4H-SiC:Al ([Al] = 10^20 cm⁻³, growth temperature 2200 °C, anion share 1) by HSE06 defect energies in mass action → log10 of the hole concentration in cm⁻³ 18.92, decimal logarithm of the solubility in atoms per cubic centimetre 20.30, dopant chemical potential relative to saturation -0.280 eV